First-principles data

r2SCAN predicts that the 24 In atoms in low-density a-InGaZnO4 (ρ = 5.53 g/cm³) (sample 8, generated by quenching, no defect introduced) (remark: not checked against measurements; a learned potential made the glass) has a mean initial-state 1s binding energy of the 13 In atoms bound to 5 O minus that of all In atoms of 0.09 eV and a mean initial-state 1s binding energy of the 10 In atoms bound to 6 O minus that of all In atoms of -0.09 eV.